Calculated properties

With SOGGA, we obtain for Ga4Al3As7 [R3] (at 4 GPa) a hole mass (harmonic mean over directions) of 0.178 m_e.
Calculations on PbCO3 (lead(II) carbonate) [Pmmn] (4 GPa) with r2SCAN+rVV10 (remark: doubtful) yield a hole mass (harmonic mean over directions) of 2.511 m_e.
With DFT (PBEsol), we obtain for H8As2ClF [F-43m] (remark: doubtful) a hole mass (harmonic mean over directions) of 0.993 m_e.
With DFT (r2SCAN), we obtain for CdBe4S3Te2 [Imm2] (+1.12% shear strain between [001] and [100]) a hole mass (harmonic mean over directions) of 0.456 m_e, an energy relative to the unstrained cell of 0.370 meV/atom and a shear stress of 0.543 GPa.
Calculations on C6H3Cl3 [C2/c] with r2SCAN+D3(BJ) yield a hole mass (harmonic mean over directions) of 1.973 m_e.
Calculations on Rb2Na2Pb4SbAs3 [Cm] with DFT (r2SCAN) yield a hole mass (harmonic mean over directions) of 0.420 m_e.
With DFT (r2SCAN), we obtain for FrCsAu6Se4 [C2/m] ((010) in-plane biaxial strain of +2.4%) (remark: doubtful: it relaxed to a cell whose proportions differ from the given one's by over 8%) a hole mass (harmonic mean over directions) of 0.569 m_e, an energy relative to the unstrained cell of 1.666 meV/atom and a mean in-plane stress, positive in tension of 0.358 GPa.
With DFT (r2SCAN), we obtain for La2YCu3O6 [C2/m] ((001) in-plane biaxial strain of -1.5%) (remark: doubtful) a hole mass (harmonic mean over directions) of 2.052 m_e.
Calculations on InScAl2N4 [P3m1] with DFT (PBEsol) yield a hole mass (harmonic mean over directions) of 0.578 m_e, a shear modulus (Hill average) of 63.15 GPa, a Young's modulus (Hill average) of 168.0 GPa, an elastic constant C11 of 266.8 GPa and an elastic constant C12 of 112.7 GPa.
With DFT (r2SCAN), we obtain for Au2ZnGeS4 [Pmn2_1] (remark: doubtful) a hole mass (harmonic mean over directions) of 0.894 m_e.
With TASK, we obtain for PbB2S4 [I422] (remark: doubtful) a hole mass (harmonic mean over directions) of 0.613 m_e.
With r2SCAN+D3(BJ), we obtain for C12H10Cl2CdN2O4 [P-1] (remark: doubtful) a hole mass (harmonic mean over directions) of 1.797 m_e.